1T-SnSSe, two-dimensional crystal, 4 layers by HSE06 (remark: doubtful) → ionization potential 5.98 eV
Sb₃GaSe₂Te₄ (#8), two-dimensional crystal, 2 layers by PBEsol (remark: doubtful) → ionization potential 4.63 eV